rutile MnF2 in P42/mnm
functional: r2SCAN+U
E_hull: 0.0 meV/atom
theoretical density: 3.89 g/cm3
measured: density 3.98 g/cm³ (single crystal)

monoclinic C14H10Br2Cu2N4 in C2/c, monoclinic, excess electron self-trapped as a small polaron
functional: r2SCAN+rVV10
remark: the carrier may be free
EST: 0.08 eV
energy level below the conduction band minimum: 0.27 eV
distortion energy E_dist: 0.19 eV

orthorhombic Ca3In2As4 (010) in Pnnm, orthorhombic, Ca termination above As, from the bulk band edges
functional: r2SCAN+rVV10
EA: 2.5 eV

tetragonal LaRu2Si2 (103) in I4/mmm, tetragonal, Ru termination above Si
functional: r2SCAN
mean tensile surface stress (τ11 + τ22)/2: 1.0 N/m

HfCuGe in Pnma, (001) surface, ending in Cu over Ge
functional: r2SCAN
Δz of surface Cu (positive away from the slab center): -0.06 angstrom

SrYF5 in C2/c, Mg on Y's site, in the growth that favours it most
functional: r2SCAN with HSE06 band edges
remark: further charges may be stable
defect formation enthalpy with the Fermi energy at midgap: -0.77 eV

rhombohedral YScN2 (10-17) in R-3m, rhombohedral, half a plane of Y termination above N
functional: r2SCAN
Δz of surface Y (positive away from the slab center): 0.01 angstrom

Y0.5Bi1.5Ir2O7 in Fd-3m, cubic, random solid solution
functional: r2SCAN
atomic volume: 12 A^3/atom

orthorhombic Sc3CuO (001) in Cmcm, orthorhombic, half a plane of O termination above Sc
functional: r2SCAN
surface energy per unit area: 1.6 J/m2

hcp Cd (10-11), Cd termination above Cd
functional: r2SCAN
Δz of surface Cd (positive away from the slab center): 0.10 angstrom

orthorhombic MgNi2Bi4 (001) in Cmcm, orthorhombic, 2 Bi termination above MgNi2
functional: r2SCAN+rVV10
Δz of surface Bi (positive away from the slab center): 0.02 angstrom

orthorhombic MgScGaO4 in Imma, orthorhombic, praseodymium substitutional on scandium
functional: r2SCAN with HSE06 band edges
300 K emission peak width (FWHM) for capture of a CBM electron by the +1 charge state: 0.58 eV

orthorhombic AgCu2PS4 in Pmn21, orthorhombic, silver self-interstitial, in the growth that favours it most
functional: r2SCAN with HSE06 band edges
defect formation energy of the +1 charge state for EF at the valence band edge: 0.56 eV
defect formation energy of the 0 charge state for EF at the valence band edge: 2.60 eV
defect formation energy of the -1 charge state for EF at the valence band edge: 4.20 eV

2H-WS2 in P63/mmc, Mo on W's site next to a vacancy of W
functional: HSE06
remark: Mo_W–v_W(-3) may not be converged
(−2/−3) triple acceptor level above the valence band: 1.40 eV
(−2/−3) triple acceptor level below the conduction band: 0.11 eV

Mg3WN4 in Pmn21, Mg on W's site
functional: r2SCAN with HSE06 band edges
(−2/−3) triple acceptor level above the valence band: 2.92 eV
(−2/−3) triple acceptor level below the conduction band: 1.91 eV
(−3/−4) transition level above the valence band: 4.00 eV
(−3/−4) transition level below the conduction band: 0.82 eV

monoclinic InGaZnO4 in P2/m, monoclinic, silicon substitutional on gallium neighboring a zinc-site vacancy, an ordered alloy
functional: HSE06
binding energy ((Si_Ga–V_Zn)^-1 formed from Si_Ga^+1 + V_Zn^-2, isolated defects minus complex): 0.92 eV

ZnGa4As4S in R3m, N on S's site
functional: r2SCAN with HSE06 band edges
(0/−1) acceptor level above the valence band: 0.04 eV
(0/−1) acceptor level below the conduction band: 1.39 eV

Ge2SbS3 in P21/m, (100) surface, ending in S over Ge
functional: r2SCAN+rVV10
Δz of surface S (positive away from the slab center): 0.02 angstrom

orthorhombic YOF in Pnma, orthorhombic, magnesium substitutional on yttrium
functional: r2SCAN with HSE06 band edges
remark: further charges may be stable
(0/−1) acceptor level above the valence band: 1.43 eV
(0/−1) acceptor level below the conduction band: 5.23 eV

anorthite (CaAl2Si2O8) in P-1, triclinic, aluminum-on-calcium antisite defect, site 2i at 0.19 0.08 0.08
functional: r2SCAN with HSE06 band edges
zero-phonon transition energy for hole capture by the q = 0 defect: 5.10 eV
Franck–Condon shift for hole capture at charge 0: 2.03 eV
average phonon energy ⟨ħω⟩ for hole trapping at a defect of charge 0: 60 meV
classical barrier for nonradiative hole capture in charge state 0: 1.17 eV
luminescence band maximum for radiative capture of a hole by the defect with charge 0: 3.07 eV
full width at half maximum of the emission band at 300 K for hole capture at charge 0: 0.90 eV

tetragonal BiIn2Se4 in P4/nnc, tetragonal, bromine substitutional on selenium
functional: r2SCAN+rVV10 with HSE06 band edges
remark: further charges may be stable
(+1/−1) transition level above the valence band: 1.76 eV
(+1/−1) transition level below the conduction band: 0.53 eV

monoclinic Sr2NdBiO6 (010) in P21/c, monoclinic, O termination above O and SrO
functional: r2SCAN
Δz of surface O (positive away from the slab center): -0.44 angstrom

defect chalcopyrite ZnGa2Te4, gallium-on-zinc antisite defect, in the growth that favours it most
functional: r2SCAN+rVV10 with HSE06 band edges
defect formation enthalpy with the Fermi energy at midgap: 0.23 eV

Pb0.5Ti0.5O2 in P42/mnm, random alloy
functional: r2SCAN
atomic volume: 12 A^3/atom